Computed values

When Hg3Li2S4 in P-1 is calculated with r2SCAN+rVV10, the atomic volume is 21.5 Å^3/atom. When PdBaO2 in Cmcm is calculated with r2SCANh, the computed VBM–CBM gap is 2.00 eV. We ran DFT-PBE on fluorite-type FeF2 and found that its computed VBM–CBM gap is 0.11 eV. We ran r2SCAN+rVV10 on SrLuCuTe3 in Cmcm and found that its enthalpy of formation is -1.36 eV per atom. When CdBr2 in Pnnm is calculated with DFT-r2SCAN, the magnetic moment is 0.00 μB per atom. We ran DFT-PBE on GdB6 in Pm-3m and found that its enthalpy of formation is -0.46 eV per atom. We ran DFT-r2SCAN on IrMgSi in Pnma and found that its enthalpy of formation is -0.76 eV per atom. We ran r2SCAN+U on Li2CoBr4 in Cmmm and found that its maximum atomic magnetic moment μ_max is 2.68 μ_B, its magnetic polarization J is 0.00 T and its lowest energy among non-FM spin configurations, referenced to FM is -2 meV per magnetic atom.